According to EV93, a Sb substitutional on vanadium in monoclinic HfV2O6 (hafnium vanadium oxide) (space group C2/m) (1 of 6 replaced) has a total magnetization of the cell of 3.997 μ_B and a largest single-site spin moment (m_max) of 0.970 μ_B. At the r2SCAN meta-GGA level, Nb substituting for Ti in Zr2TiSiO8 (space group Cmm2) (1 in 4) shows a total magnetization of the cell of 1 μ_B and a largest single-site spin moment (m_max) of 0.422 μ_B.